Computed values

Formula & Case & Method & Remark & Length of the reacting H–C bond in the transition-state structure [Å] & Length of the reacting In–O bond in the transition-state structure [Å] & Length of the reacting O–H bond in the transition-state structure [Å] & Length of the reacting In–C bond in the transition-state structure [Å] \\
\hline
a-HfO2 slab with 6.7 surface OH per nm² & reaction O-H* + InMe3 → O-InMe2* + CH4 (InMe3 = trimethylindium) at a full inhibitor layer of (dimethylamino)trimethylsilane (bound by SiMe3(NMe2) + H* → SiC3H9* + C2H7N; 2.5 per nm²), 1.19 nm² cell & r2SCAN+rVV10 & one patch of a glass that a learned potential made & 1.41 & 2.19 & 1.24 & 2.37 \\